Calculated properties

- CaAl2O4 (P21/m), (010) surface, 3.8 Å film: HSE06 hybrid DFT calculated minimum direct band gap 5.237 eV